- Gd2Ni3Si [#166]: r²SCAN+rVV10 density 9.32 g/cm³, energy above competing phases 55 meV/atom, cohesive energy 5.21 eV/atom, states at Fermi level 0.59 per eV per atom
- Ho6Ga2Al [#71]: r2SCAN density 8.14 g/cm³, states at Fermi level 0.46 per eV per atom
- AgHg2BSe4 [#82]: r²SCAN+rVV10 density 7.31 g/cm³, energy above competing phases 49 meV/atom, cohesive energy 2.88 eV/atom
- Ag2ZnGeTe3Se [#8]: r²SCAN+rVV10 density 5.93 g/cm³, energy above competing phases 64 meV/atom, cohesive energy 2.98 eV/atom
- Tl2Te3 (dithallium tritelluride) [#9]: r²SCAN+rVV10 density 7.53 g/cm³, energy above competing phases 43 meV/atom, cohesive energy 2.62 eV/atom [expt.: density = 7.988 g/cm³ (monoclinic, X-ray density, X-ray diffraction)]
- LiGaS2 (lithium thiogallate) [#122]: r²SCAN+rVV10 density 2.97 g/cm³, cohesive energy 3.89 eV/atom [expt.: LiGaS2 (Pna21): density = 2.94 g/cm³ (calculated X-ray density)]
- KZr2Te4 [#166]: r²SCAN+rVV10 density 5.62 g/cm³, energy above competing phases 18 meV/atom, cohesive energy 4.40 eV/atom, states at Fermi level 0.44 per eV per atom
- Sr4Zr3TiO12 [#2]: r2SCAN density 5.35 g/cm³, energy above competing phases 14 meV/atom, cohesive energy 6.69 eV/atom
- Fe4Ge [#87]: r2SCAN density 8.09 g/cm³, energy above competing phases 36 meV/atom, cohesive energy 4.54 eV/atom, states at Fermi level 0.54 per eV per atom
- Fe3Co [#123]: r2SCAN density 8.21 g/cm³, energy above competing phases 5 meV/atom, cohesive energy 4.81 eV/atom, states at Fermi level 0.31 per eV per atom
- Ag2InGaSe4 [I-4]: r²SCAN+rVV10 density 5.70 g/cm³, energy above competing phases 1 meV/atom, cohesive energy 3.35 eV/atom
- La5Te5S2 [#12]: r²SCAN+rVV10 density 5.81 g/cm³, energy above competing phases 41 meV/atom, cohesive energy 5.33 eV/atom, states at Fermi level 0.18 per eV per atom
- bixbyite yttria: r²SCAN+rVV10 density 5.06 g/cm³, energy above competing phases -544 meV/atom, cohesive energy 7.37 eV/atom [expt.: density = 5.03 g/cm³ (cubic, theoretical density), cohesive energy = 7.2726 eV per atom (cubic, 0 K)]
- Mg2Cu [Fddd]: r2SCAN density 3.52 g/cm³, energy above competing phases -34 meV/atom, cohesive energy 2.54 eV/atom, states at Fermi level 0.28 per eV per atom
- BiWSbO6 [#5]: r²SCAN+rVV10 density 8.29 g/cm³, energy above competing phases 14 meV/atom, cohesive energy 5.27 eV/atom
- FeCoAl [#156]: r2SCAN density 6.76 g/cm³, energy above competing phases 81 meV/atom, cohesive energy 4.62 eV/atom, states at Fermi level 0.58 per eV per atom